low-density non-crystalline InGaZnO$_{4}$ (mass density 5.24 g/cm³), In atom (bonded to 4 O at 2.02 to 2.17 Å), undefected host, quenched structure no. 4 | r²SCAN (remark: such values missed their lab check, which had only other elements; a learned potential made the glass) | ¹¹⁵In nuclear quadrupole coupling constant (C_Q) 328 MHz | electric field gradient asymmetry parameter 0.74